Simulation summary

crystal & system & theory & remark & result \\
\hline
a-Al$_2$O$_3$ with 7.2 OH/nm² & reaction O-H* + AlMe3 → O-AlMe2* + CH4 (first ligand exchange), 1.11 nm² simulation cell & r2SCAN+rVV10 & one patch of a glass that a learned potential made & d(H–C) at the TS (bond formed) 1.40 angstrom; d(Al–O) at the TS (bond formed) 3.13 angstrom; R(O-H) in the transition-state geometry, bond broken 1.27 angstrom; R(Al-C) in the transition-state geometry, bond broken 2.11 angstrom; ν$_i$(TS), lower bound 1046 cm-1 \\
otherwise H-covered diamond(111) & reaction NH2* → NH* + H* (decomposition of an adsorbed fragment; the group's H moves to a surface C atom that is two bonds from its site) at two neighbouring top atoms (C-NH2 and bare C), 0.88 nm² cell & r2SCAN+rVV10 & - & TS bond length of the new H-C bond 1.41 angstrom; saddle-point distance R(N···H) of the bond broken in the reaction 1.42 angstrom; lower bound on the magnitude of the unstable-mode frequency at the transition state 2098 cm-1 \\